First-principles data

Heusler GaNi2Hf was studied in PET-OMAD-S (machine-learned potential), where its speed of sound (longitudinal, polycrystalline) equals 4.326 km/s, its isotropic aggregate VS equals 1.791 km/s and its Debye temperature from elastic constants equals 253.1 K.